DFT results

ωB97M-V//ωB97X-D3(BJ) gives gaseous SiCl3(StBu) (name: (tert-butanethiolato)trichlorosilane) a contribution of carbon 2p atomic orbitals to the molecular orbital holding the excess electron in the dissociated anion of 71 %, a contribution of hydrogen 1s atomic orbitals to the molecular orbital holding the excess electron in the dissociated anion of 26 % and an RMS radius of the excess-electron orbital in the fragmented anion of 1.6 Å.

ωB97M-V//ωB97X-D3(BJ) gives gaseous AuMe2(PMe3) (name: dimethyl(trimethylphosphine)gold) a contribution of carbon 2p atomic orbitals to the molecular orbital holding the excess electron in the dissociated anion of 56 %, a contribution of gold 6s atomic orbitals to the molecular orbital holding the excess electron in the dissociated anion of 19 %, a contribution of gold 5d atomic orbitals to the molecular orbital holding the excess electron in the dissociated anion of 16 %, a contribution of carbon 2s atomic orbitals to the molecular orbital holding the excess electron in the dissociated anion of 5 % and an RMS radius of the excess-electron orbital in the fragmented anion of 1.9 Å.